Simulation summary

Crystal & System & Theory & Remark & Onset of the O K-edge absorption (where the cross-section reaches 0.25 Mb) [eV] & Centroid of the O K-edge absorption (over 528 to 548 eV) [eV] & Peak energy of the O K-edge absorption (1st of 3 peaks) [eV] & Peak energy of the O K-edge absorption (2nd of 3 peaks) [eV] & Peak energy of the O K-edge absorption (3rd of 3 peaks) [eV] \\
\hline
amorphous InGaZnO4 of low density (5.53 g/cm³) & O atom (of a hydroxyl; neighbours In at 2.19 Å (which has 6 O), In at 2.20 Å (6 O); H at 0.965 Å; 0.97 Å from the defect) at interstitial H (charge +1; as a hydroxyl; nearest metals In at 2.7 Å, In at 2.7 Å, Ga at 2.9 Å, In at 3.6 Å and Ga at 4.0 Å), 1 eV broadening, energy scale calibrated to ZnO's measured peak & r2SCAN with a full core hole & such values missed their lab check; a learned potential made the glass & 532.62 & 539.16 & 534.7 & 537.6 & 539.7 \\